{"formula": "LiC", "sg": "Immm, orthorhombic", "case": "B replacing C (B_C), 1 out of 16", "xc": "HSE06@PBE", "remark": "doubtful", "calculated widest gap near the Fermi level [eV]": 2.026}